Simulation summary

Within WC, NaSr3PbB3N6 (R-3m) (remark: doubtful: it includes the strain energy of another functional's geometry) is found to have an enthalpy of mixing ΔH_mix from the Im-3m end members NaSr4B3N6 and NaPb4B3N6 of -9.755 meV atom⁻¹.